Calculated properties

Calculations on orthorhombic HfSe (Cmcm) with DFT (r2SCAN) yield a DOS near E_F (about ±0.4 eV) of 0.305 states/eV per atom. With DFT-PBEsol, we obtain for monoclinic CuNbO3 (P21/c) ((001)-plane biaxial strain: -2%) a median ħω of optical transitions of 3.490 eV, a strain energy per atom of 6.985 meV/atom and an average in-plane stress (tensile positive) of -4.895 GPa. Calculations on orthorhombic Ta2WVS8 (Imm2) (under 1 GPa pressure) with PBEsol+DMFT yield a maximum long-time d-shell magnetic moment in the paramagnetic phase of 0.322 μ_B, a largest instantaneous d-electron local moment of 1.813 μ_B and a quasiparticle mass renormalisation of 1.091. Calculations on Rh2Pd3 (R-3m) (at 4 GPa) with BEEF-vdW yield a DOS near E_F (about ±0.2 eV) of 1.862 states/eV per atom. With SG4, we obtain for hexagonal CuSn6Sb2 (P-62m) (remark: doubtful) a DOS near E_F (about ±0.2 eV) of 0.460 states/eV per atom. With DFT (r2SCAN), we obtain for tetragonal MgY2GaO (P4/mmm) a ρ of 5.028 g cm⁻³, an average distance from each atom to its closest neighbor of 2.426 angstrom, a unit-cell parameter a of 4.759 angstrom, a unit-cell parameter c of 4.197 angstrom and an average distance from the Mg site to its 2 nearest neighbors of 2.098 angstrom. Calculations on NiAs-type TiTe (under 4.5 GPa pressure) with GW (G0W0@PBEsol) yield a computed energy gap of 0.0 eV. Calculations on LiSc2Ni (P4/mmm) with PBEsol+DMFT yield a maximum long-time d-shell magnetic moment in the paramagnetic phase of 0.067 μ_B, a largest instantaneous d-electron local moment of 1.038 μ_B and a quasiparticle mass renormalisation of 1.071. Calculations on monoclinic MgFe2O3 (C2/m) with DFT (r2SCAN) yield an average distance from the Fe site to its 6 nearest neighbors of 2.155 angstrom. With hybrid DFT (HSE06), we obtain for orthorhombic GdWO4 (Cmmm) a magnetic moment per atom of 1.3 μB per atom. With hybrid DFT (HSE06), we obtain for tetragonal CoPdSi2 (P4mm) a formation enthalpy of -0.3 eV atom⁻¹. Calculations on monoclinic AgHg2GaSe3S (Cm) with DFT-PBEsol yield a formation enthalpy of -0.3 eV atom⁻¹.